DFT results

When O4TiV (space group No. 119) is calculated with LDA, the net magnetic moment is 0.16 μB/atom.
We ran PBE on a (001) film of AuCuFe2Bi2 (about 8 Å thick) and found that its net magnetic moment is 0.91 μB/atom.
We ran PBEsol on CdNi4O8Zn (space group No. 82) and found that its net magnetic moment is 0.28 μB/atom.
We ran PBEsol on a (11-20)-oriented AlCoNi surface (space group No. 156) (6.5 Å thick film) and found that its net magnetic moment is 0.46 μB/atom.